Computed values

Q: What does r²SCAN give for InGa3P2Sb2 (space group P-4m2)?
A: The formation energy is -0.29 eV/atom.

Q: What does SOGGA give for Li2TlGaTe4 (space group I-4) (remark: doubtful)?
A: The mean electron effective mass is 0.47 m_e.

Q: What does optPBE-vdW give for Cd2RuZn3 (space group R-3m, #166)?
A: The volume is 16.9 Å³/atom.

Task: estimate the DD-r²SCANH result for CaCu2O4 (space group Pmna, #53).
Answer: computed smallest direct gap 2.653 eV

Q: What does r²SCAN give for MgNbRuNi (space group F-43m, #216)?
A: The phonon-limited resistivity at 300 K is 30.6 μΩ cm.

Task: estimate the PET-OMAD-S (machine-learned potential) result for B3 ZnO.
Answer: longitudinal speed of sound in a polycrystal 5.824 km/s, transverse speed of sound in a polycrystal 2.593 km/s and elastic Debye temperature 382.7 K
In experiments on ZnO (P63mc), the transverse speed of sound is 2868 m/s (ceramic, conventionally sintered, extrapolated to zero porosity, ultrasonic velocity). In experiments on ZnO (hexagonal, point group 6mm, P63mc), the longitudinal speed of sound is 6400 m/s (single crystal, extensional mode). In experiments on ZnO (wurtzite, P63mc), the Debye temperature is 400 K (300 K).

Q: What does PBEsol give for B1 CdSe ((110) biaxial strain, ε = +2.4%) (remark: without LO-TO splitting)?
A: The highest zone-center phonon frequency is 102 cm-1.
Measurements on unstrained CdSe (P63mc) find a zone-centre TO phonon of 165 cm⁻¹.

Q: What does MACE-MPA-0 (machine-learned potential) give for La6LuScO2 (space group Fm-3m, #225)?
A: The volume is 27.2 Å³/atom.